With r2SCAN+U, we obtain for MnCrAsO6 [P42nm] (at 300 K) a κ_L of 41 W m-1 K-1, a κ_lat without phonon-isotope scattering of 42 W m-1 K-1, a lattice thermal conductivity at a crystallite size of 100 nm of 20 W m-1 K-1, a lattice thermal diffusivity α_L of 14 mm²/s, a ρc_v of 3.00 MJ/(m³ K) and a heat-capacity-weighted anharmonic linewidth-to-frequency ratio in percent of 0.65. Calculations on rhombohedral CoV3Hf2 [R-3m, #166] with r²SCAN yield a critical temperature T_c (Coulomb pseudopotential μ* = 0.10) of 0.00 K and a critical temperature T_c (Coulomb pseudopotential μ* = 0.16) of 0.00 K. Calculations on holes in the valence band of monoclinic MgPTe3 [C2/m, #12] with HSE06 + SOC yield a Seebeck coefficient α for a doping density of 1e+18/cm³ at 600 K of 650 uV/K, a Seebeck coefficient α for a doping density of 1e+19/cm³ at 600 K of 452 uV/K, a Seebeck coefficient α for a doping density of 1e+20/cm³ at 600 K of 258 uV/K and a Seebeck coefficient α for a doping density of 1e+21/cm³ at 600 K of 88 uV/K. Calculations on electron transport in orthorhombic AuTe2Cl [Cmcm, #63] with r2SCAN + SOC (remark: The undoped crystal's own electrons and holes change the coefficient by 10 μV/K or more up to 10²⁰ per cm³ at 300 K, up to 10²¹ at 600 K and up to 10²¹ at 900 K, and the second set's often at heavier doping and lower temperature too. Those values hang on the overlap, and on giving electrons and holes the same relaxation time. r2SCAN can close a real gap. HSE06 gives these bands no gap) yield a Seebeck coefficient α for a doping density of 1e+18/cm³ at 600 K of -4 uV/K, a Seebeck coefficient α for a doping density of 1e+19/cm³ at 600 K of -5 uV/K, a Seebeck coefficient α for a doping density of 1e+20/cm³ at 600 K of -20 uV/K and a Seebeck coefficient α for a doping density of 1e+21/cm³ at 600 K of -88 uV/K.